Calculated properties

RPBE on r2SCAN+rVV10 geometries gives one Sn atom on a free-standing pristine PtS₂ monolayer with the octahedral 1T structure (remark: the same calculation in r2SCAN+rVV10 missed its lab check; may not be converged; at its deepest site the atom has taken the place of one Pt, which it pushed off) a binding strength at the deepest site, measured from the isolated atom (positive if bound) of 1.38 eV.
PBEsol on rescaled r2SCAN geometries predicts that the interstitial-substitutional O-S pair (S on the Mo site) in Mo (Im3̄m) (supercell with 108 lattice sites) (remark: not checked against measurements; the interaction reaches far, so further shells and periodic images may matter) has a binding energy (most stable structure identified, positive for attraction and negative for repulsion) of 1.684 eV.
rev-vdW-DF2 on r2SCAN+rVV10 geometries gives an isolated H atom on free-standing graphene containing a 21.8° tilt GB composed of five- and seven-membered rings (remark: barely checked against measurements) a BE at the most stable site (vs. gas-phase atom, positive if bound) of 1.80 eV, an energy relative to ½ H₂, at its deepest site of 0.63 eV and a ΔE vs a pristine-sheet adatom (deepest site) of -0.85 eV.
RPBE on rescaled r2SCAN geometries gives the Al–N complex, with Al substituting for Si and N sitting off-center in the Ni vacancy, in NiSi (Pnma) (MnP structure, 96-atom host supercell, relaxed distance 4.27 Å, ideal site distance 4.09 Å, no common host neighbors, N with 3 Si and 1 Ni neighbors) (remark: not checked against measurements; may include binding to the vacancy beside N; the interaction reaches far, so further shells and periodic images may matter) a pair binding energy (positive when binding is favorable) of 0.077 eV.
PBEsol on rescaled r2SCAN geometries predicts that the Mn_Al-O_i pair in RuAl (Pm3̄m) (CsCl prototype, 108-site supercell, pair distance 1.95 Å, no common host neighbour, O coordinated by 1 Al) (remark: not checked against measurements; the lone Mn would take another site where the host is poor in Ru) has a pair binding energy (positive when binding is favorable) of -0.306 eV.
r2SCAN predicts that the substitutional Ti-Ti pair on Co sites in Co (Fm3̄m) (108-site supercell, 2.70 Å apart on lattice sites 2.48 Å apart, 4 shared host neighbours, parallel moments) (remark: this method missed its lab check on indium's pairs in Cu and Ag; r2SCAN overstates cobalt's moment) has a pair binding energy (positive when binding is favorable) of -0.273 eV.
rev-vdW-DF2 on r2SCAN+rVV10 geometries predicts that one Sc atom on free-standing monolayer 1T-ZrS2 with two S vacancies, one in each face and as close as they can be (remark: the same calculation in r2SCAN+rVV10 missed its lab check; includes a lasting relaxation of the sheet; the empty opening is metastable; a lower state that displaces an atom of the sheet isn't counted) has a binding strength at the deepest site, measured from the isolated atom (positive if bound) of 4.85 eV and a ΔE at the most stable site, relative to an adatom on the defect-free sheet of 0.07 eV.